Computed values

At the r2SCAN meta-GGA level, Sc3InAl2N6 in P2/m shows a unit cell dimension a of 5.413 Å, a b of 3.101 Å and a c-axis lattice parameter of 7.638 Å.
At the DFT (PBEsol) level, ruthenium incorporated on the copper sublattice in triclinic WCuO₄ (1 in 4) (remark: not the ground state) shows a unit cell dimension a of 4.595 Å, a b of 4.938 Å, a c-axis lattice parameter of 5.682 Å, a mean distance between the dopant and its 4 nearest neighbours of 1.975 Å and a ΔV/V (per-atom volumes) of -2.833 %.
At the r2SCAN meta-GGA level, Ta substituting for Nb in a sheet of NbTe3 (1 in 8) shows a unit cell dimension a of 3.676 Å, a b of 8.676 Å, a thickness t measured between outermost atomic centres of 4.463 Å, a mean distance between the dopant and its 8 nearest neighbours of 2.894 Å and an areal strain based on area per atom of 0.118 %.
According to r2SCAN meta-GGA, Si5C in Cm has a unit cell dimension a of 11.76 Å, a b of 3.582 Å, a c-axis lattice parameter of 10.23 Å and a lattice angle β of the conventional cell of 114.5 deg.